DFT results

compound  functional  remark  result
Nb2Se (100) [C2/m]/BaAgSb (10-12) [P6_3/mmc]  r2SCAN+rVV10 with HSE06 band edges  this method failed a lab check: a barrier's change between two metals on one substrate  Schottky barrier Φn 0.452 eV; Schottky barrier Φp -0.0968 eV
Tl/InAlAs2 (001) stack  r2SCAN with HSE06 band edges  this method failed a lab check: a barrier's change between two contacts on one III–V crystal; this method failed a lab check: a barrier's change between two nitrides or other such compounds on Si or Ge  Schottky barrier Φn 0.753 eV; Schottky barrier Φp 0.608 eV
Li (110) [Im-3m]/Sr3SiO (100) [Pnma]  r2SCAN+rVV10 with HSE06 band edges  this method failed a lab check: a barrier's change between two metals on one substrate  Schottky barrier Φn 0.677 eV; Schottky barrier Φp 0.00636 eV
HfGeO4 (001) with an Ir (111) overlayer  r2SCAN+rVV10 with HSE06 band edges  -  Schottky barrier Φn 2.63 eV
Ni3P (110) [I-4]/MgSb2O6 (100) [P4_2/mnm]  r2SCAN+rVV10 with HSE06 band edges  this method failed a lab check: a barrier's change between two metals on one substrate  Schottky barrier Φn 0.523 eV; Schottky barrier Φp 2.75 eV
Pb(111) on ZrO2(110) (polar orthorhombic hafnia structure)  r2SCAN+rVV10 with HSE06 band edges  -  Schottky barrier Φn 2.04 eV
Y5Ge3 (10-10) [P6_3/mcm]/BaMg2P2 (10-11) [P-3m1]  r2SCAN+rVV10 with HSE06 band edges  this method failed a lab check: a barrier's change between two metals on one substrate  Schottky barrier Φn 0.0561 eV; Schottky barrier Φp 1.70 eV
SrAg5 (0001) [P6/mmm]/SrZnO2 (001) [Pnma]  r2SCAN+rVV10 with HSE06 band edges  this method failed a lab check: a barrier's change between two metals on one substrate  Schottky barrier Φn 0.530 eV; Schottky barrier Φp 3.33 eV